crystal; case; method; remark; mean effective co-ordination number of strontium; mean Sr bond distance [Å]; average Bader charge on the strontium atoms [e]; nearest oxygen vacancy–strontium distance [Å]; mean Δ(bond vector) far from dopants [Å]
vacuum-separated ZrO2 (101) slab containing 6 cation planes and constructed from the tetragonal structure (space group P42/nmc); indexed on a 3.6 × 3.6 × 5.2 Å cell, with 2 H2O taken up on each face, doped with 1 Sr for Zr and 1 O vacancy per 45 Å² cell, dopants in the outermost cation layer; r²SCAN+rVV10; not checked against measurements; 6.8; 2.488; 1.64; 1.88; 0.01
I41/amd TiO2 (anatase) as a freestanding (101) slab 6 cation layers thick; 2×1 in-plane supercell, bare slab, 1 Sr replacing Ti plus 1 O vacancy in a 39 Å² cell, dopants in the topmost cation layer; r²SCAN+rVV10; "not checked against measurements; includes a lasting rearrangement of the host"; 4.5; 2.519; 1.68; 0.38; 0.01